WRu3CoSi5(110) surface [P4mm, no. 99], film 6.2 angstroms in thickness / GGA-PBEsol (remark: doubtful: the k-mesh, or the interpolation on it, may be too coarse) / work function 4.92 eV